DFT results

r²SCAN predicts that an amorphous SiO₂–HfO₂ dielectric stack incorporating an interlayer of tungsten oxide (remark: a learned potential made the glass) has an energy per cation relative to the crystalline oxide of 0.203 eV.